Computed values

Task: estimate the r2SCAN result for Fe4Pd5Pt (space group P4/mmm).
Answer: states at Fermi level with spin-orbit coupling 0.70 per eV per atom

Q: What does r²SCAN+U give for Ni2PdF8 (space group C2/m)?
A: The electron mass (at 2° from a) is 3.7 m_e, the electron mass (along b) is 4.0 m_e and the electron mass (at 2° from the normal to the ab plane) is 31 m_e.

Task: estimate the r2SCAN result for Eu7Cl2F12 (space group No. 174).
Answer: energy above hull 0.0 meV/atom, cohesive energy 5.29 eV/atom and density 6.74 g/cm³

Q: What does r2SCAN give for CuP3O8 (space group No. 12)?
A: The energy above hull is 77 meV/atom, the cohesive energy is 4.97 eV/atom and the density is 3.23 g/cm³.

Task: estimate the r2SCAN result for Sc4ZrN5 (space group No. 71).
Answer: elastic constant (C11) 457 GPa, elastic constant (C12) 110 GPa, elastic constant (C13) 102 GPa, elastic constant (C22) 460 GPa, elastic constant (C23) 112 GPa and elastic constant (C33) 451 GPa

Q: What does r²SCAN+rVV10 give for Cs2SrMgAs2 (space group No. 115)?
A: The electron effective mass is 0.22 m_e.

Q: What does r²SCAN+U shifted to the HSE06 gap give for LiCrW2O8 (space group No. 15)?
A: The refractive index at long wavelengths is 2.22, the electronic permittivity is 4.93, the refractive index at 589 nm is 2.29, the birefringence at long wavelengths is 0.125, the birefringence at 589 nm is 0.139 and the Abbe number is 24.

Q: What does r2SCAN give for Ta3Ru4Ge (space group No. 47)?
A: The states at the Fermi level is 0.66 per eV per atom.

Task: estimate the r2SCAN result for Ni4ZnN (space group C2/c).
Answer: unscreened plasma energy of free electrons 2.97 eV, least unscreened plasma energy over polarisations 2.50 eV, plasmonic quality −ε1/ε2 at 633 nm 0.09, sunlight absorbed by an opaque piece 44 %, daylight through a 10 nm film 26 % and width of hyperbolic range 0.00 eV

Task: estimate the r2SCAN result for BaCdGaF7 (space group No. 15).
Answer: nearest neighbours (Ga–F) 1.87 Å, nearest neighbours (Cd–F) 2.16 Å and nearest neighbours (Ba–F) 2.64 Å

Q: What does r²SCAN+rVV10 give for CsGaSnS4 (space group P21/m)?
A: The calculated least direct gap is 2.24 eV and the calculated band gap with spin-orbit coupling is 2.23 eV.
Measurements on CsGaSnS4 (α, orthorhombic) find a band gap of 3.02 eV. Measurements on CsGaSnS4 (β, cubic, Pa-3) find a band gap of 3.0 eV.

Q: What does r²SCAN+rVV10 give for C9H8N2O (space group No. 2)?
A: The energy above hull is 180 meV/atom, the cohesive energy is 5.15 eV/atom and the density is 1.47 g/cm³.

Q: What does r2SCAN give for La2Pt3Ge (space group No. 69)?
A: The states at the Fermi level is 0.36 per eV per atom.

Q: What does r²SCAN shifted to the HSE06 gap give for Y6PuO12 (space group No. 148)?
A: The refractive index at 589 nm (across c) is 2.07 and the refractive index at 589 nm (along c) is 2.01.

Q: What does r2SCAN give for Sr4Bi3F17 (space group No. 1)?
A: The hole mass (at 15° from [01−1]) is 3.8 m_e, the hole mass (at 15° from a) is 6.0 m_e and the hole mass (at 17° from [011]) is 15 m_e.

Task: estimate the r2SCAN result for La5PdSn2 (space group Pbam).
Answer: resistivity times mean free path along worst axis 84.1 ×10⁻¹⁶ Ω m²

Q: What does r2SCAN give for recoil-free γ-ray resonance absorption by iridium-193 in Ca2IrGa2 (space group No. 12)?
A: The isomer shift against Ir metal (Ir) is 0.57 mm/s.

Task: estimate the r²SCAN+rVV10 result for BiAuCl6 (space group No. 2).
Answer: gap slope with pressure -40.9 meV/GPa, calculated gap slope with log volume 0.63 eV, calculated least direct gap slope with log volume 0.51 eV and hydrostatic bulk modulus 15.5 GPa

Q: What does HSE06 give for RbSeO3F (space group Pnma)?
A: The calculated least direct gap is 5.69 eV and the calculated band gap with spin-orbit coupling is 5.67 eV.

Task: estimate the r2SCAN result for YScIrZn (space group No. 216).
Answer: states at the Fermi level per eV per atom of its element (Y 4d) 0.57, states at the Fermi level per eV per atom of its element (Sc 3d) 0.54, states at the Fermi level per eV per atom of its element (Ir 5d) 0.30 and states at the Fermi level per eV per atom of its element (Zn 3d) 0.013

Task: estimate the r2SCAN result for EuSnF7 (space group No. 14).
Answer: site moments (Eu) 5.87 μB

Q: What does r2SCAN give for Sr2PtP2 (space group C2/m)?
A: The absorption of a small sphere in water (400 to 700 nm) is 15 μm²/μm³ and the absorption of a small sphere in water (700 to 1350 nm) is 7.5 μm²/μm³.

Task: estimate the r2SCAN result for HfZr3C3N (space group R3m).
Answer: colour CIELAB (L*) 66, colour CIELAB (a*) -6, colour CIELAB (b*) -2 and colour CIELAB (C*) 6

Q: What does r2SCAN give for WFeCo (space group No. 74)?
A: The volume is 12 Å³/atom.